{"formula": "cubic Cs2PdH6", "sg": "No. 225", "xc": "PBEsol+DMFT", "largest lasting moment of a d shell in the paramagnet [μB]": 0.031, "largest instantaneous moment of a d shell [μB]": 0.833}
{"formula": "orthorhombic HfTaNbMo3", "sg": "No. 35", "xc": "PBEsol+DMFT", "largest lasting moment of a d shell in the paramagnet [μB]": 0.091, "largest instantaneous moment of a d shell [μB]": 1.763, "mass enhancement of the quasiparticles": 1.063}
{"formula": "cubic Ti3Ge", "sg": "No. 223", "xc": "PBEsol+DMFT", "largest lasting moment of a d shell in the paramagnet [μB]": 0.278, "largest instantaneous moment of a d shell [μB]": 1.669, "mass enhancement of the quasiparticles": 1.286}
{"formula": "211 MAX phase V2AlC", "xc": "PBEsol+DMFT", "largest lasting moment of a d shell in the paramagnet [μB]": 0.155, "largest instantaneous moment of a d shell [μB]": 1.791, "mass enhancement of the quasiparticles": 1.216}